Calculated properties

According to r²SCAN, Hf2ZrSi2 [P4/mbm] has a volume per atom of 18.2 Å3/atom.
At the r²SCAN level, HfNb2C2 [R3m] shows a volume per atom of 13.5 Å3/atom.